Computed values

crystal	space group	case	functional	result	lab value
KI	Pm-3m	(110) surface, 15.4 Å film	r²SCAN+D4	electron affinity χ 1.5 eV	KI (Fm-3m): electron affinity = 1.1 eV
RuNi	R-3m	(10-10) face, 6.0 Å film	PBEsol	mean NN distance 2.469 Å; distance between the top and bottom atomic planes of the slab 5.016 Å; separation of the closest pair of atoms 2.406 Å	-
WSnSe4	Imma	-	PBEsol	DOS near E_F (about ±0.4 eV) 0.433 states/eV per atom	-
ZnCdO2	P-4m2	-	r2SCAN	Debye temperature from elastic wave velocities 281.1 K	-